Simulation summary

With DFT (r2SCAN), we obtain for Fe diffusion via vacancies in trimolybdenum silicide (Pm-3n) (Mo-site substitutional–vacancy pair, vacancy also on the Mo site) (remark: this method missed its lab check; an upper bound) an activation energy for diffusion with a frozen-in vacancy concentration of 2.28 eV.

With PBEsol on r²SCAN geometries, we obtain for Zn diffusion via vacancies in niobium diboride (P6/mmm) (Nb-site substitutional–vacancy pair, vacancy also on the Nb site) (remark: the same calculation in r2SCAN missed its lab check; an upper bound) an activation energy for diffusion with a frozen-in vacancy concentration of 5.49 eV.

Calculations on Zn diffusion via vacancies in niobium nitride (P-6m2) (N-site substitutional–vacancy pair, vacancy also on the N site) with optB86b-vdW on r²SCAN geometries (remark: the same calculation in r2SCAN missed its lab check) yield an activation energy for diffusion with a frozen-in vacancy concentration of 2.25 eV.

With PBEsol on r²SCAN geometries, we obtain for Ni diffusion via vacancies in tantalum nitride (P-62m) (Ta-site substitutional–vacancy pair, vacancy also on the Ta site) (remark: the same calculation in r2SCAN missed its lab check; may not be converged with the cell's size) an activation energy for diffusion with a frozen-in vacancy concentration of 3.39 eV.

Calculations on Mg diffusion via vacancies in molybdenum disilicide (I4/mmm) (Si-site substitutional–vacancy pair, vacancy also on the Si site) with DFT (r2SCAN) (remark: this method missed its lab check; may not be converged with the cell's size) yield an activation energy for diffusion with a frozen-in vacancy concentration of 1.01 eV.

Calculations on Hf diffusion via vacancies in molybdenum monocarbide (P-6m2) (Mo-site substitutional–vacancy pair, vacancy also on the Mo site) with PBEsol on r²SCAN geometries (remark: the same calculation in r2SCAN missed its lab check) yield an activation energy for diffusion with a frozen-in vacancy concentration of 2.74 eV.

With optB86b-vdW on r²SCAN geometries, we obtain for K migration by the vacancy mechanism in Ti2N (P42/mnm) (on Ti's site, paired with a vacancy of Ti) (remark: the same calculation in r2SCAN missed its lab check) an activation energy for diffusion with a frozen-in vacancy concentration of 1.47 eV.

Calculations on Al migration by the vacancy mechanism in HfB2 (P6/mmm) (on Hf's site, paired with a vacancy of Hf) with DFT (r2SCAN) (remark: this method missed its lab check; may not be converged with the cell's size; an upper bound; a lower path may be missing) yield an activation energy for diffusion with a frozen-in vacancy concentration of 5.40 eV.

With DFT (r2SCAN), we obtain for Au diffusion via vacancies in molybdenum phosphide (P-6m2) (Mo-site substitutional–vacancy pair, vacancy also on the Mo site) (remark: this method missed its lab check; a structure wasn't relaxed in its final electronic state; a saddle isn't fully relaxed) an activation energy for diffusion with a frozen-in vacancy concentration of 3.47 eV.